Computed values

Ta5V2C6Si in R3m, +1% biaxial strain in the (0001) plane; GGA-PBEsol; theoretical bandgap: 0.00 eV
B3 beryllium sulphide; DFT-LDA; theoretical bandgap: 3.81 eV; vs measured: band gap 5.5 eV